Experiment gives GaTe (C2/m) an ionisation energy of 4.95 eV. r2SCAN+D3(BJ) gives a nanosheet of m-gallium telluride (1-layer slab) an ionization potential of 5.21 eV. DFT-r2SCAN gives the (001) surface of SrPb2F6 in Immm (18.6 Å film) an ionization potential of 6.49 eV. DFT-HSE06 gives the (110) surface of Sr2Zr3O8 in C2/m (16.9 Å film) an ionization potential of 6.56 eV. HISS gives the RbCaBrI2 (010) surface in P21/m, No. 11 (slab thickness = 4.6 Å) an ionization potential of 7.49 eV. DFT-r2SCAN gives the (001) surface of Pb4SnTe5 in I4/mmm (16.0 Å film) an ionization potential of 4.46 eV. DFT-PBEsol predicts that the (010) face of Na2ZrSe3 (sodium zirconium selenide) in C2/m, No. 12 (slab thickness = 6.0 Å) has an ionization potential of 5.52 eV. DFT (LDA) predicts that the Cs3H2F (001) surface in Immm, No. 71 (slab thickness = 6.5 Å) has an ionization potential of 3.01 eV. DFT-HSE06 gives a nanosheet of ZrSnSe4 (zirconium tin selenide) in Imm2, No. 44 (number of layers: 2) (remark: doubtful: this k-mesh is coarse for a metal) an ionization potential of 5.84 eV.